1. Si(001)-2×1 surface without adsorbates, band of the umbrella of GeH3 bonded to Ge (one mode per cell) at the reacting site after the step GeH4(g) → GeH3* + H* (at neighbouring atoms of two dimers in one row (bare Si and bare Ge)), 2.4 nm² cell: PBEsol (remark: not checked against measurements; the product may have lower forms) infrared intensity per cell for polarization perpendicular to the surface 110 km/mol
2. α-cristobalite SiO2(101) with 4.9 single silanols per nm², band of the O-H stretch of OH bonded to Hf and Si (one mode per cell) at the reacting site after the step Hf-O-H* + SiH3(NiPr2) → Hf-O-SiH3* + HNiPr2 (earlier: HfCl4 binds at O-H and loses Cl as HCl, then H2O replaces the grafted group's Cl with OH, releasing HCl (three times)), 1.6 nm² cell: PBEsol (remark: not checked against measurements; the product may have lower forms; rough, from few k-points) infrared intensity per cell, sum of the two in-plane polarizations 160 km/mol